DFT results

With rev-vdW-DF2//r²SCAN+rVV10, we obtain for the reaction O-H* + Ti(NMe2)4 → O-Ti(NMe2)3* + HNMe2 (first ligand exchange) on hydroxylated MgO(111), with 13.1 bridging OH per nm² (0.91 nm² cell) (remark: not checked against measurements) an E(pre-reaction complex) − E(surface) − E(gas-phase reactant) of -0.72 eV, an energy of reaction ΔE_r (reactants and products both separated) of -0.94 eV, an E(separated products) − E(separated reactants) at the best site found of -1.01 eV, an E(adsorbed products before desorption) − E(separated reactants) of -0.96 eV and an energy change on desorption of the product molecule (adsorbed → gas) of 0.02 eV.